Computed values

With PBE0-D3(BJ)/SMD//B3LYP-D4, we obtain for the aqueous cleavage of the In-As bond of In(OH)2(H2O)-AsH2 (a cluster model of InAs) by HBr (3 further explicit waters, etchant at 1 mol/L, its parts already together, a path on which the metal first binds the new group) (remark: this method missed its lab check; in ωB97M-V/SMD it lies below a neighboring minimum, so is no barrier from that side; includes the metal's uptake of water; the metal may hold too few waters) a ΔG‡ for In-As bond cleavage via TS3 measured from the separated reactants at 25 °C of -10.1 kJ/mol.
Calculations on the recoil ejection of O from the surface of hydroxylated monoclinic HfO2 (-111) with terminal and bridging OH densities of 2.3 and 2.3 nm⁻² (O atom 1.75 Å below the topmost atom, with 3 O-Hf bonds to the surface, recoil along the outward surface normal, 1.31 nm² cell, 0 K) with r2SCAN molecular dynamics (remark: not checked against measurements) yield a residual outward Ek of escaped O (est., E_recoil = 10.97 eV) of 0.58 eV and a residual outward Ek of escaped O (est., E_recoil = 13.84 eV) of 3.51 eV.
Calculations on an O atom (bonded to 1 In and 2 Ga; 3.42 Å from the defect) at an O vacancy holding one H (charge +1; as H on metal; the missing O was bonded to 3 In and 1 Zn; nearest metals In at 2.1 Å, In at 2.2 Å, Zn at 2.2 Å, In at 2.4 Å and Ga at 2.9 Å) in a-InGaZnO (In:Ga:Zn = 3:1:1) with r²SCAN (remark: such values missed their lab check; a learned potential made the glass) yield a ¹⁷O quadrupole coupling C_Q (eQV_zz/h) of 5.23 MHz and a quadrupole asymmetry parameter η of 0.80.
Calculations on perovskite BaTiO3 with 2 substitutional In_Ti and 1 V_O in 8 formula units (lowest-energy config. found, stress = 0, SG P1, pseudocubic a ≤ b ≤ c, single domain, 0 K, const. strain) with r2SCAN+rVV10 with PBEsol's Born charges and ε∞ (remark: this method missed its lab check) yield a differential permittivity along c averaged over fields from −1 to +1 MV/cm of 30.3, a P(1 MV/cm) − P(0) along c in the stiffer sense of 2.35 μC cm⁻², a stored energy per unit volume at 1 MV/cm applied along c in the stiffer sense of 1.16 J/cm³, a ΔPc at 1 MV/cm (E ∥ c, softer sense) of 2.83 μC cm⁻² and a stored energy density at 1 MV/cm along c (softer field polarity) of 1.48 J/cm³.
With r2SCAN+rVV10, we obtain for an unsupported 6-cation-layer ZrO2 (001) slab cleaved from the monoclinic P21/c phase (bare 2×1 supercell of 54 Å² with 1 Y substituting for Zr and 1 interstitial H, dopants in cation layer 2 from the surface) (remark: not checked against measurements) an average bond-vector change from doping in cation layer 1, counting from the doped side of 0.17 Å, an average bond-vector change from doping in cation layer 2, counting from the doped side of 0.16 Å, an average bond-vector change from doping in cation layer 3, counting from the doped side of 0.09 Å, an average bond-vector change from doping in cation layer 4, counting from the doped side of 0.03 Å, an average bond-vector change from doping in cation layer 5, counting from the doped side of 0.02 Å and an average bond-vector change from doping in cation layer 6, counting from the doped side of 0.01 Å.
Calculations on one Pd atom replacing an Ni atom in the topmost plane of the spin-polarized, ferromagnetic Ni(100) surface with rev-vdW-DF2 (remark: this method missed its lab check on pure metals) yield a substitution energy of Pd for Ni relative to solid Pd and ferromagnetic bulk Ni of -0.31 eV and a segregation energy ΔE_seg referenced to a like site 5.2 Å beneath the surface (negative values favour this site) of -0.55 eV.
Calculations on the reaction Rh(acac)(cod)* → Rh(cyclo[CH2CH2CHCHCH2CHCHCH])(acac)* + H* on Rh(211) precovered with 7.9 O per nm² (1.78 nm² cell, acac: acetylacetonate, cod: 1,5-cyclooctadiene) with RPBE//rev-vdW-DF2 (remark: the barrier may be too high, as the path starts above the reactants' lowest state; the surface itself rearranges; any barrier to entering the layer is left out) yield an apparent activation energy relative to the gas-phase reactant of 1.84 eV.
Calculations on the reaction W-O + HCl → W-Cl + H-O of one molecule with one W-O bond in glassy WO3 (bond with min. ETS among those tested) with PBE0-D3(BJ) on r2SCAN+rVV10 geometries (remark: barely checked against measurements; a learned potential made the glass; its cells are open ones, with large voids; probably about 0.2 eV too low, to judge by coupled cluster on molecules; the search is unsure in glasses with a metal; the molecule may have easier ways to react; the attacked bond doesn't fully break) yield an activation energy relative to the molecule's lowest-energy state next to the bond of 0.38 eV.
With r²SCAN, we obtain for a Ga atom (bonded to 4 O; 2.65 Å from the defect) at an O vacancy (charge +2; the missing O was bonded to 1 In, 2 Ga and 1 Zn; nearest metals In at 2.3 Å, Zn at 2.4 Å, Ga at 2.6 Å, Ga at 2.7 Å and Ga at 3.1 Å) in amorphous In-Ga-Zn oxide (In:Ga:Zn = 3:2:1) (remark: such values missed their lab check; a learned potential made the glass) a C_Q (e²qQ/h) of ⁷¹Ga of -21.4 MHz and a quadrupole asymmetry parameter η of 0.76.
With r²SCAN, we obtain for an In atom (bonded to 5 O; 2.97 Å from the defect) at an O vacancy with one H 3.7 Å away (charge -1; as H on metal; the missing O was bonded to 1 In, 1 Ga and 2 Zn; the metals nearest to the vacant site are Ga at 1.2 Å, Ga at 1.7 Å, Ga at 2.8 Å, Zn at 3.0 Å and In at 3.3 Å) in amorphous InGaZnO4 generated with a cooling rate of 3 K/ps (remark: not checked against measurements; a learned potential made the glass; it may ionize in a larger cell; metals trap two of the electrons, and in HSE06 such forms are almost never as stable as charge +1; without the cell's charged background, about 0.2 eV higher per unit of positive charge; with the core hole its sign may differ) an initial-state In 1s core-level binding energy shift relative to the In average in the defect-free film of -0.14 eV and an initial-state contribution to the In 1s binding energy shift, referenced to the same atom with no defect present of 0.09 eV.
With r2SCAN on r2SCAN+rVV10 geometries, we obtain for a surface N atom (bonded to H and 2 Si, and to Hf of the adsorbate; 0.8 Å below the adsorbate-free surface's top heavy atom) beside intact adsorbed HfCl4 on a-Si3N4 whose surface holds 4.3 F and 4.3 NH per nm² (areal coverage of 0.86 per square nanometer) (remark: one small patch, and a learned potential made the glass; the surface is metastable, as it has a lower form) a Bader atomic charge q(N) in the electronic ground state of -1.95 e and a final-state Bader charge of N, including the core-hole charge of -1.59 e.
Calculations on gaseous SeMe(iPr) (name: isopropyl(methyl)selenium) with G0W0@ωB97X-D3(BJ)//ωB97X-D3(BJ) (remark: not checked against measurements) yield a binding energy of occupied level 10, counted from the highest, with levels of like energy grouped of 20.5 eV, a binding energy of occupied level 11, counted from the highest, with levels of like energy grouped of 22.5 eV, a binding energy of occupied level 12, counted from the highest, with levels of like energy grouped of 23.5 eV and a binding energy of occupied level 13, counted from the highest, with levels of like energy grouped of 25.4 eV.